Computed values

alpha-Al₂O₃, Nb substituting for Al, charge 0, spin 1, about C3 symmetry, nucleus: Al with 6 O at 1.84 to 1.98 Å, 3.57 Å from the atom with the most spin, mean of 3 alike by HSE06 (remark: the isotropic part lacks core polarization) → principal ²⁷Al hyperfine coupling of smallest magnitude 7.18 MHz, aluminum-27 A-tensor principal value ranked second by magnitude 7.29 MHz, principal ²⁷Al hyperfine coupling of largest magnitude 9.31 MHz
w-AlN, S substituting for N, charge 0, spin 1/2, about Cs symmetry, nucleus: Al with 3 N at 1.88 to 1.89 Å and 1 S at 2.31 Å, with the most spin by HSE06 (remark: the isotropic part lacks core polarization) → principal ²⁷Al hyperfine coupling of smallest magnitude 196 MHz, aluminum-27 A-tensor principal value ranked second by magnitude 197 MHz, principal ²⁷Al hyperfine coupling of largest magnitude 282 MHz